Computed values

triclinic ReTl₂Br₆ in P1̄, triclinic by r2SCAN+rVV10 shifted to the HSE06 gap → refractive index for 589 nm light polarised at an angle of 3° to the a-axis 2.37, n at 589 nm along the indicatrix axis 59° from the crystallographic c axis 2.41, refractive index at 589 nm in a direction 29° from the b axis 2.45
trigonal Rb₂SnP₂O₈ in P3̄, trigonal by r2SCAN shifted to the HSE06 gap → ordinary refractive index at 589 nm 1.59, index of refraction for c-polarized light (589 nm) 1.60
monoclinic VDy₂O₅ in P2₁/c, monoclinic by r2SCAN+U shifted to the HSE06 gap → n at 589 nm along the indicatrix axis 29° from the crystallographic c axis 1.93, refractive index for 589 nm light polarised at an angle of 34° to the a-axis 2.03, real part of the refractive index for E ∥ b at 589 nm 2.07
Zr4O5N2 in P1 by r2SCAN shifted to the HSE06 gap → n at 589 nm along the indicatrix axis 36° from the crystallographic c axis 2.40, refractive index at 589 nm in a direction 43° from the b axis 2.43, refractive index at 589 nm in a direction 52° from the b axis 2.43
monoclinic BiICl₂ in C2/m, monoclinic by r2SCAN+rVV10 shifted to the HSE06 gap → refractive index for 589 nm light polarised at an angle of 37° to the a-axis 2.17, n at 589 nm along the indicatrix axis 48° from the crystallographic c axis 2.49, real part of the refractive index for E ∥ b at 589 nm 2.52
trigonal Bi₂Ca₂Se₅ in P3̄m1, trigonal by r2SCAN+rVV10 shifted to the HSE06 gap → ordinary refractive index at 589 nm 3.85, index of refraction for c-polarized light (589 nm) 3.46
monoclinic Sn₂Fe₆Ca₃O₁₆ in Pm, monoclinic by r2SCAN+U shifted to the HSE06 gap → refractive index for 589 nm light polarised at an angle of 8° to the a-axis 2.12, refractive index approximately perpendicular to (001) at a wavelength of 589 nm 2.20, real part of the refractive index for E ∥ b at 589 nm 2.24
trigonal ordered LiI₀.₅Br₀.₅ in P3m1, trigonal by r2SCAN shifted to the HSE06 gap + spin-orbit coupling → ordinary refractive index at 589 nm 1.78, index of refraction for c-polarized light (589 nm) 1.79
monoclinic NiAg₂K₂Cl₆ in C2/m, monoclinic by r2SCAN+U+rVV10 shifted to the HSE06 gap → refractive index for 589 nm light polarised at an angle of 26° to the a-axis 1.70, real part of the refractive index for E ∥ b at 589 nm 1.70, n at 589 nm along the indicatrix axis 14° from the crystallographic c axis 1.76
monoclinic Bi₂TmNa₃Se₆ in C2/m, monoclinic by r2SCAN+rVV10 shifted to the HSE06 gap → n(589 nm, E ⊥ ab) 2.97, index of refraction along a at a wavelength of 589 nm 3.36, real part of the refractive index for E ∥ b at 589 nm 3.36
monoclinic C₆H₁₇Ag₂N₃O₅S₂ in P2₁, monoclinic by r2SCAN+rVV10 shifted to the HSE06 gap → refractive index for 589 nm light polarised at an angle of 21° to the a-axis 1.84, n at 589 nm along the indicatrix axis 37° from the crystallographic c axis 1.88, real part of the refractive index for E ∥ b at 589 nm 1.91
trigonal Bi₂Sr₂Se₅ in P3̄m1, trigonal by r2SCAN shifted to the HSE06 gap + spin-orbit coupling → ordinary refractive index at 589 nm 3.75, index of refraction for c-polarized light (589 nm) 3.56